## AlInPSb in P-4m2
SCAN results
remark: doubtful: it includes the strain energy of another functional's geometry
E_f: -0.28 eV per atom

## MnCoNiTl intermetallic in F-43m
SCAN results
remark: doubtful: it includes the strain energy of another functional's geometry
E_f: 0.07 eV per atom

## GePRu2Sr in I4mm
hybrid DFT (HSE06) results
E_f: -0.85 eV per atom

## Ni3Cu2Ge in Cmmm
DFT (PBEsol) results
E_f: -0.17 eV per atom